Computed values

Within DFT (r2SCAN), tetragonal SrPd<sub>9</sub>Ga<sub>2</sub> (space group I4<sub>1</sub>/amd, tetragonal) is found to have a bare plasma frequency ω<sub>pl</sub> of 3.86 eV, a r.m.s. Fermi speed of 4.74 ×10⁵ m/s, a ρ<sub>0λ</sub> product of 17.0 ×10⁻¹⁶ Ω m², a lowest plasma frequency ω<sub>p</sub> of 3.51 eV, a maximum Drude plasma frequency of 4.02 eV and a figure of merit ρλ along the optimal transport axis of 16.0 ×10⁻¹⁶ Ω m².

tetragonal Ni<sub>5</sub>SnP (space group P4/mmm, tetragonal) was studied in DFT (r2SCAN), where its bare plasma frequency ω<sub>pl</sub> equals 3.98 eV, its r.m.s. Fermi speed equals 3.36 ×10⁵ m/s, its ρ<sub>0λ</sub> product equals 12.1 ×10⁻¹⁶ Ω m², its lowest plasma frequency ω<sub>p</sub> equals 3.79 eV, its maximum Drude plasma frequency equals 4.32 eV and its figure of merit ρλ along the optimal transport axis equals 11.6 ×10⁻¹⁶ Ω m².

Y8As4Se3 (space group C2/m) was studied in r2SCAN+rVV10, where its bare plasma frequency ω<sub>pl</sub> equals 3.01 eV, its r.m.s. Fermi speed equals 4.37 ×10⁵ m/s, its ρ<sub>0λ</sub> product equals 26.7 ×10⁻¹⁶ Ω m², its lowest plasma frequency ω<sub>p</sub> equals 2.82 eV, its maximum Drude plasma frequency equals 3.16 eV and its figure of merit ρλ along the optimal transport axis equals 24.2 ×10⁻¹⁶ Ω m².

NaCaPt2P2 (space group Pmc21) was studied in DFT (r2SCAN), where its bare plasma frequency ω<sub>pl</sub> equals 2.71 eV, its r.m.s. Fermi speed equals 4.16 ×10⁵ m/s, its ρ<sub>0λ</sub> product equals 28.9 ×10⁻¹⁶ Ω m², its lowest plasma frequency ω<sub>p</sub> equals 2.35 eV, its maximum Drude plasma frequency equals 2.98 eV and its figure of merit ρλ along the optimal transport axis equals 23.9 ×10⁻¹⁶ Ω m².

tetragonal Y<sub>2</sub>GaAlC (space group P4/mmm, tetragonal) was studied in DFT (r2SCAN), where its bare plasma frequency ω<sub>pl</sub> equals 3.10 eV, its r.m.s. Fermi speed equals 5.62 ×10⁵ m/s, its ρ<sub>0λ</sub> product equals 30.0 ×10⁻¹⁶ Ω m², its lowest plasma frequency ω<sub>p</sub> equals 3.09 eV, its maximum Drude plasma frequency equals 3.12 eV and its figure of merit ρλ along the optimal transport axis equals 27.4 ×10⁻¹⁶ Ω m².

Within DFT (r2SCAN), cubic CrFeAl<sub>2</sub> (space group Fm-3m, cubic) is found to have a bare plasma frequency ω<sub>pl</sub> of 4.59 eV, a r.m.s. Fermi speed of 4.87 ×10⁵ m/s, a ρ<sub>0λ</sub> product of 12.1 ×10⁻¹⁶ Ω m² and a spin polarization of the current of -2 %.

Within DFT (r2SCAN), hexagonal Ho<sub>2</sub>RhSi<sub>3</sub> (space group P6<sub>3</sub>/mmc, hexagonal) is found to have a bare plasma frequency ω<sub>pl</sub> of 2.79 eV, a r.m.s. Fermi speed of 4.83 ×10⁵ m/s, a ρ<sub>0λ</sub> product of 33.0 ×10⁻¹⁶ Ω m², a lowest plasma frequency ω<sub>p</sub> of 2.77 eV, a maximum Drude plasma frequency of 2.80 eV and a figure of merit ρλ along the optimal transport axis of 30.0 ×10⁻¹⁶ Ω m².

Within DFT (r2SCAN), orthorhombic LaNi<sub>4</sub>Rh (space group Cmmm, orthorhombic) is found to have a bare plasma frequency ω<sub>pl</sub> of 3.71 eV, a r.m.s. Fermi speed of 3.18 ×10⁵ m/s, a ρ<sub>0λ</sub> product of 13.0 ×10⁻¹⁶ Ω m², a lowest plasma frequency ω<sub>p</sub> of 3.53 eV, a maximum Drude plasma frequency of 3.96 eV and a figure of merit ρλ along the optimal transport axis of 11.6 ×10⁻¹⁶ Ω m².

Within DFT (r2SCAN), Ca2MgCu3Sn4 (space group P-4m2) is found to have a bare plasma frequency ω<sub>pl</sub> of 4.46 eV, a r.m.s. Fermi speed of 6.44 ×10⁵ m/s, a ρ<sub>0λ</sub> product of 17.2 ×10⁻¹⁶ Ω m², a lowest plasma frequency ω<sub>p</sub> of 3.11 eV, a maximum Drude plasma frequency of 5.01 eV and a figure of merit ρλ along the optimal transport axis of 14.4 ×10⁻¹⁶ Ω m².

Within r2SCAN+rVV10, monoclinic La<sub>6</sub>BiP<sub>2</sub>S<sub>3</sub> (space group C2/m, monoclinic) is found to have a bare plasma frequency ω<sub>pl</sub> of 3.18 eV, a r.m.s. Fermi speed of 5.33 ×10⁵ m/s, a ρ<sub>0λ</sub> product of 27.4 ×10⁻¹⁶ Ω m², a lowest plasma frequency ω<sub>p</sub> of 2.70 eV, a maximum Drude plasma frequency of 3.61 eV and a figure of merit ρλ along the optimal transport axis of 22.5 ×10⁻¹⁶ Ω m².

monoclinic Sc<sub>4</sub>GeAs<sub>2</sub>Se (space group P2/m, monoclinic) was studied in DFT (r2SCAN), where its bare plasma frequency ω<sub>pl</sub> equals 2.28 eV, its r.m.s. Fermi speed equals 5.22 ×10⁵ m/s, its ρ<sub>0λ</sub> product equals 53.3 ×10⁻¹⁶ Ω m², its lowest plasma frequency ω<sub>p</sub> equals 2.02 eV, its maximum Drude plasma frequency equals 2.60 eV and its figure of merit ρλ along the optimal transport axis equals 46.7 ×10⁻¹⁶ Ω m².

Within DFT (r2SCAN), orthorhombic LiY<sub>6</sub>Al<sub>5</sub> (space group Cmmm, orthorhombic) is found to have a bare plasma frequency ω<sub>pl</sub> of 2.41 eV, a r.m.s. Fermi speed of 3.60 ×10⁵ m/s, a ρ<sub>0λ</sub> product of 32.9 ×10⁻¹⁶ Ω m², a lowest plasma frequency ω<sub>p</sub> of 2.34 eV, a maximum Drude plasma frequency of 2.46 eV and a figure of merit ρλ along the optimal transport axis of 32.1 ×10⁻¹⁶ Ω m².